First-principles data

When InGa4AlSb6 in P3m1 is calculated with vdW-DF2, the energy of formation is -0.19 eV per atom.